Simulation summary

Crystal	Space group	System	Functional	Remark	Result
GaInCu$_2$O$_4$	P$\bar{3}$m1	ε$_{biax}$ = -2.4% in the (0001) plane	MACE-MPA-0+D3(BJ) (machine-learned potential)	-	energy relative to the unstrained cell 9.327 meV/atom; mean in-plane stress, positive in tension -4.984 GPa
SnCu$_3$	P6$_3$/mmc	+3% [1$\bar{1}$00] uniaxial strain, lateral dimensions fixed	GGA-PBEsol	doubtful: the k-mesh, or the interpolation on it, may be too coarse	energy relative to the unstrained cell 5.516 meV/atom